Computed values

## tetragonal Ca₂Rh₄PdAs₃ (P-4m2)
r²SCAN results
avg. Bader vol. (Ca): 13.2 Å³
avg. Bader vol. (Rh): 19.4 Å³
avg. Bader vol. (Pd): 18.0 Å³
avg. Bader vol. (As): 18.7 Å³

## ZrTi2Ni3PdAs4 (Pm)
r²SCAN results
avg. Bader vol. (Zr): 13.5 Å³
avg. Bader vol. (Ti): 10.4 Å³
avg. Bader vol. (Ni): 13.0 Å³
avg. Bader vol. (Pd): 17.9 Å³
avg. Bader vol. (As): 20.3 Å³